Simulation summary

Calculations on NbV2CN2 (Amm2) with HSE06 (remark: doubtful: it includes the strain energy of another functional's geometry) yield a formation energy from the elements of -0.87 eV atom⁻¹.